r²SCAN+rVV10 run on monoclinic LaPd4Zn8 (space group C2/m), substitutional cadmium impurity at the zinc site (CdZn) (14-fold site), 1 in 16 finished: electronic DOS in a window of about ±0.4 eV centered on the Fermi energy = 0.424 states/eV per atom
SOGGA11 run on WRh2 (space group Fmmm) finished: electronic DOS in a window of about ±0.4 eV centered on the Fermi energy = 0.783 states/eV per atom
r2SCAN run on monoclinic Zr5AlPb2 (space group C2/c), substitutional tin impurity at the aluminum site (SnAl), 1 in 4 finished: electronic DOS in a window of about ±0.4 eV centered on the Fermi energy = 0.851 states/eV per atom
HSE06 run on L12 TiAl3 (space group Pm-3m), Ir substituting for Ti, 11.1% Ir finished: electronic DOS in a window of about ±0.4 eV centered on the Fermi energy = 0.389 states/eV per atom
PBEsol run on tetragonal CuCoAs (space group P4/nmm), substitutional bismuth impurity at the arsenic site (BiAs), 1 in 8 finished: electronic DOS in a window of about ±0.4 eV centered on the Fermi energy = 0.685 states/eV per atom, spin polarization P close to the Fermi level = 2.65 %, cell spin magnetic moment = 0.692 Bohr magnetons, maximum local spin moment = 0.086 Bohr magnetons
HSE06 run on tetragonal BaIr4Ge6 (space group I-42m), neutral germanium vacancy defect (VGe) (site 2 of 2), 33-atom cell finished: electronic DOS in a window of about ±0.4 eV centered on the Fermi energy = 0.197 states/eV per atom
HSE06 run on tetragonal ZrTi6N7 (space group I4/mmm), substitutional carbon impurity at the nitrogen site (CN) (site 1 of 4), 7.14% C finished: electronic DOS in a window of about ±0.4 eV centered on the Fermi energy = 0.317 states/eV per atom
r²SCAN-L run on monoclinic Sc3Cu2Al7 (space group C2/m) finished: electronic DOS in a window of about ±0.4 eV centered on the Fermi energy = 0.409 states/eV per atom
PBEsol run on tetragonal FeCo5Ga2 (space group I4/mmm), substitutional aluminum impurity at the gallium site (AlGa), 1 in 8 finished: electronic DOS in a window of about ±0.4 eV centered on the Fermi energy = 0.858 states/eV per atom, spin polarization P close to the Fermi level = -52.26 %, cell spin magnetic moment = 36.16 Bohr magnetons, maximum local spin moment = 2.744 Bohr magnetons
BLYP run on Ni2AuInSb (space group P3m1), neutral Ni interstitial, 45-atom cell finished: electronic DOS in a window of about ±0.4 eV centered on the Fermi energy = 0.451 states/eV per atom
HSE06 run on trigonal AuInBi (space group P3m1), substitutional zinc impurity at the indium site (ZnIn) (site 1 of 3), 1 in 12 finished: electronic DOS in a window of about ±0.4 eV centered on the Fermi energy = 0.343 states/eV per atom
r²SCAN+rVV10 run on Mg2Ni3In (space group P63/mmc), neutral Mg-on-In antisite, 36-atom cell finished: electronic DOS in a window of about ±0.4 eV centered on the Fermi energy = 0.661 states/eV per atom